Computed values

Formula & Symmetry & Functional & Remark & Result \\
\hline
Hg$_5$S$_2$SeTe$_2$ & R3m, No. 160 & PET-OMat-S (machine-learned potential) & - & shear modulus (Hill average) 14.19 GPa; Young's modulus (Hill average) 38.01 GPa; elastic constant C11 57.91 GPa; elastic constant C12 31.47 GPa; elastic constant C13 26.59 GPa; elastic constant C33 69.52 GPa \\
In$_7$NP$_6$ & I$\bar{4}$m2, No. 119 & GFN1-xTB (tight binding) & - & shear modulus (Hill average) 24.44 GPa; Young's modulus (Hill average) 65.40 GPa; elastic constant C11 107.6 GPa; elastic constant C12 41.34 GPa; elastic constant C13 54.56 GPa; elastic constant C33 89.65 GPa \\
lithium azide & R$\bar{3}$m, No. 166 & PET-OMat-S (machine-learned potential) & doubtful: the cell is unstable against strain in DFT & shear modulus (Hill average) 15.61 GPa; Young's modulus (Hill average) 40.43 GPa; elastic constant C11 45.99 GPa; elastic constant C12 13.74 GPa; elastic constant C13 15.01 GPa; elastic constant C33 155.0 GPa \\
NaAgGa2Te4 & I-4 & AM05 & - & shear modulus (Hill average) 10.07 GPa; Young's modulus (Hill average) 27.44 GPa; highest zone-centre vibration of the computed cell 202.8 cm⁻¹; Poisson's ratio (Hill average) 0.362; longitudinal speed of sound in a polycrystal 3.063 km/s; transverse speed of sound in a polycrystal 1.426 km/s \\
La2Al2TeSe3 & Pm & GGA-PBEsol & - & shear modulus (Hill average) 39.63 GPa; Young's modulus (Hill average) 98.14 GPa; Poisson's ratio (Hill average) 0.238; longitudinal speed of sound in a polycrystal 4.442 km/s; transverse speed of sound in a polycrystal 2.604 km/s; elastic Debye temperature 295.0 K \\
NaLiTiTeO6 & R3 & GGA-PBEsol & - & shear modulus (Hill average) 34.30 GPa; Young's modulus (Hill average) 84.87 GPa; elastic constant C11 208.8 GPa; elastic constant C12 94.39 GPa; elastic constant C13 12.44 GPa; elastic constant C33 33.92 GPa \\
CaGaNiSr & R3m, No. 160 & SevenNet-l3i5 (machine-learned potential) & - & shear modulus (Hill average) 6.89 GPa; Young's modulus (Hill average) 17.56 GPa; elastic constant C11 29.12 GPa; elastic constant C12 14.17 GPa; elastic constant C13 3.52 GPa; elastic constant C33 21.30 GPa \\
KLiNaP & R3m, No. 160 & PET-OMat-S (machine-learned potential) & - & shear modulus (Hill average) 10.70 GPa; Young's modulus (Hill average) 26.53 GPa; elastic constant C11 46.94 GPa; elastic constant C12 10.83 GPa; elastic constant C13 5.52 GPa; elastic constant C33 24.56 GPa \\